DFT results

At the r2SCAN+rVV10 level, rhombohedral Sb2TeS2 in R3m, rhombohedral shows a formation enthalpy of -0.21 eV atom⁻¹. At the r2SCAN+U level, monoclinic BaMnPO4F2 in P21/c, monoclinic shows a formation enthalpy of -2.99 eV atom⁻¹. According to DFT (r2SCAN), cubic HgPd in P213, cubic has a formation enthalpy of -0.15 eV atom⁻¹. Experimentally, HgPd (P4/mmm) has a formation enthalpy of -11.3 kcal/mol. At the DFT (r2SCAN) level, hexagonal Ir3Mg5O12 in P-62m, hexagonal shows a formation enthalpy of -1.79 eV atom⁻¹. At the r2SCANh level, tetragonal Cd7HgBe8Si16As32 in I-4, tetragonal shows a formation enthalpy of -0.21 eV atom⁻¹. According to optB86b-vdW, 1T'-TaTe2 in C2/m has a formation enthalpy of -0.35 eV atom⁻¹. According to HSE06+D3, tetragonal In2CuPSe2 in I-4m2, tetragonal has a formation enthalpy of -0.45 eV atom⁻¹. According to r2SCAN+rVV10, tetragonal CdHg3Te4 in I-42m, tetragonal has a formation enthalpy of -0.25 eV atom⁻¹. At the DFT (r2SCAN) level, cubic InZrPd2 in Fm-3m, cubic shows a formation enthalpy of -0.75 eV atom⁻¹. At the DFT (r2SCAN) level, tetragonal InAuNb6 in P4/mmm, tetragonal shows a formation enthalpy of -0.09 eV atom⁻¹. According to DFT (r2SCAN), rhombohedral AlCuP2S6 in R3, rhombohedral has a formation enthalpy of -0.54 eV atom⁻¹. According to hybrid DFT (HSE06), trigonal HfNdSbO6 in P312, trigonal has a formation enthalpy of -2.77 eV atom⁻¹. At the DFT (r2SCAN) level, tetragonal CrW8 in I4/mmm, tetragonal shows a formation enthalpy of 0.07 eV atom⁻¹. According to DFT (r2SCAN), Sm2Ta2O7Cl2 in C2/m has a formation enthalpy of -3.29 eV atom⁻¹. At the DFT (r2SCAN) level, tetragonal In2Mg in I4/mmm, tetragonal shows a formation enthalpy of -0.07 eV atom⁻¹. According to r2SCAN+U, Pb2CoWO6 in C2/m has a formation enthalpy of -1.71 eV atom⁻¹.